At the r²SCAN level, MgTi4Se8 (C2/m) shows a states at the Fermi level per eV per atom of its element (Ti 3d) of 1.39 and a states at the Fermi level per eV per atom of its element (Se 4p) of 0.093.
At the r²SCAN level, Sr2Pb2SmCu3O8 (P4/mmm) shows a volume of 14.5 Å³/atom.
At the r²SCAN level, La6ON5 (C2/m) shows an electrons per atom (filled shells, La 5d) of 1.4, a band centre from the Fermi level (filled shells, La 5d) of -2.57 eV, an electrons per atom (filled shells, La 4f) of 0.2, a band centre from the Fermi level (filled shells, La 4f) of -2.26 eV, an electrons per atom (filled shells, O 2p) of 4.8 and a band centre from the Fermi level (filled shells, O 2p) of -4.42 eV.
According to r²SCAN+U, TlCu2ZrF8 (C2/m) has a net moment of 0.08 μB/atom.
At the r²SCAN+rVV10 level, Y8CuTe4Se3 (R-3m) shows an energy of formation of -1.60 eV/atom.
According to r²SCAN, Ac2H4Se (R-3m) has a mean Bader charge (Ac) of 2.03 e, a mean Bader charge (H) of -0.68 e and a mean Bader charge (Se) of -1.33 e.
At the r²SCAN+U+rVV10 level, CuPt3O8 (R-3m) shows a nearest neighbours (Pt–O) of 1.99 Å and a nearest neighbours (Cu–O) of 2.03 Å.
At the r²SCAN level, L10 PdPt shows a volume of 15.1 Å³/atom.
According to r²SCAN, Y3MgAgAu2In2 (Amm2) has an interband ε2 (3 eV) of 14 and an interband ε2 (5 eV) of 6.2.
At the r²SCAN level, BaCaPt (P4/nmm) shows an elastic constant (C11) of 54.3 GPa, an elastic constant (C12) of 21.8 GPa, an elastic constant (C13) of 32.2 GPa, an elastic constant (C33) of 44.7 GPa, an elastic constant (C44) of 9.6 GPa and an elastic constant (C66) of 20.1 GPa.
At the r²SCAN+rVV10 level, C13H10N2O6S (P-1) shows a distance to the next valence band of 0.12 eV.
According to r²SCAN, Zr6IrPt (I4/mmm) has a states at the Fermi level of 0.80 per eV per atom.
According to r²SCAN+rVV10, C12H8Eu2N4O14 (C2/c) has a magnetisation of 0.31 T.
At the r²SCAN level, HfRh2Si2 (I4/mmm) shows a volume of 15.0 Å³/atom.
At the r²SCAN+rVV10 level, BiCdO2F (P21/m) shows a mean electron mass of 0.92 m_e.
According to r²SCAN, Zr2Nb2Rh (I4/mmm) has a plasma frequency of 4.59 eV, a rms Fermi velocity of 3.95 ×10⁵ m/s, a resistivity times mean free path of 9.96 ×10⁻¹⁶ Ω m², a lowest plasma frequency of 3.02 eV, a highest plasma frequency of 5.20 eV and a resistivity times mean free path along best axis of 7.85 ×10⁻¹⁶ Ω m².